First-principles data

hexagonal Nb5Ge3, neutral missing Nb atom (8-fold site), 32-atom cell by DFT (LDA) => average DOS within approximately ±0.4 eV of the Fermi level 0.691 states/eV per atom